Compound  Symmetry  Case  Method  Shortest C–N bond length at the defect [Å]  Interatomic distance d_N–N from the defect N, averaged over 2 adjacent N atoms [Å]
h-BN  P63/mmc  C on B's site next to N on B's site, at the measured lattice, charge 0, C1 symmetry  RPBE  1.294  1.418